In2AlP2As (space group Imm2, orthorhombic), (100) surface, 8.3-Å-thick slab by PET-OMat-S (machine-learned potential) -> specific surface energy 0.6 J/m2